Q: What does r2SCAN+rVV10, with independent particles give for Ta$_5$Se$_8$ [No. 194] (gap: HSE06, wavelength: 193, period: 100, width: 30, height: 150)?
A: The film's refractive index n at 193 nm is 2.29 and the film's extinction coefficient k at 193 nm is 2.13.

Task: estimate the hybrid DFT (HSE06) result for Be$_2$AuAlO$_4$ [No. 164] (temperature: 300).
Answer: lattice thermal conductivity along c at 300 K by the Boltzmann equation in HSE06 19.74 W/(m K)

Task: estimate the r2SCAN+rVV10 result for the (010) surface of PbSnSe$_2$ [No. 14].
Answer: ionization potential 4.58 eV

Q: What does hybrid DFT (HSE06) give for Si$_3$P$_4$ [No. 12]?
A: The magnetic moment is 0.00 μB/atom.

Q: What does hybrid DFT (HSE06) give for Sb$_4$BO$_6$(BO$_3$) [No. 4]?
A: The theoretical band gap is 4.68 eV.

Q: What does r2SCAN+rVV10 give for LiCa$_2$SbO [No. 123]?
A: The volume is 19.6 Å³/atom.

Task: estimate the DFT (r2SCAN) result for Sm$_2$RhAg [No. 225].
Answer: mean ε2 of the transitions between bands from 800 to 2500 nm 19.8, mean absorption of a small sphere in water from 700 to 1350 nm 9.2 μm² per μm³ and mean absorption of a small sphere in water from 400 to 700 nm 21.0 μm² per μm³

Task: estimate the r2SCAN+DMFT at 600 K with a fixed double counting, paramagnetic, with an assumed rate for phonons result for NiRh$_3$O$_6$ [No. 146] (double counting: fixed, bands: r2scan, kelvin: 600).
Answer: paramagnet's resistivity at 600 K by DMFT 502 μΩ cm

Task: estimate the DFT (r2SCAN) result for RuSb$_2$S [No. 14].
Answer: theoretical band gap 0.15 eV

Task: estimate the hybrid DFT (HSE06) result for Te8S [C2].
Answer: theoretical least direct gap 1.07 eV

Task: estimate the DFT (LDA) result for the (211) surface of Mg$_5$In$_2$Ga [No. 140].
Answer: work function 3.86 eV

Task: estimate the r2SCAN+rVV10 result for Si$_2$BO$_4$N [No. 176].
Answer: formation energy -2.55 eV/atom

Task: estimate the DFT (r2SCAN) result for LuOF [F-43m].
Answer: theoretical band gap 5.85 eV

Q: What does r2SCAN+U give for TlPbCuGeO$_4$ [No. 14]?
A: The shear modulus is 11 GPa and the Young's modulus is 28 GPa.

Task: estimate the Boltzmann equation in r2SCAN+rVV10 result for Sr$_2$BiI [No. 227] (temperature: 300).
Answer: mean lattice thermal conductivity at 300 K by the Boltzmann equation in r2SCAN 0.91 W/(m K), lattice thermal conductivity in its worst direction at 300 K by the Boltzmann equation in r2SCAN 0.91 W/(m K), ratio of the best direction's lattice thermal conductivity to the worst's at 300 K by the Boltzmann equation in r2SCAN 1.00, mean width of the phonons, as a share of their frequency, at 300 K by the Boltzmann equation in r2SCAN 3.51 % and share of the lattice thermal conductivity that is tunnelling between modes at 300 K by the Boltzmann equation in r2SCAN 11.30 %

Q: What does DFT (r2SCAN) give for Sr$_2$LaBiAlO$_4$ [No. 129]?
A: The volume is 17.9 Å³/atom.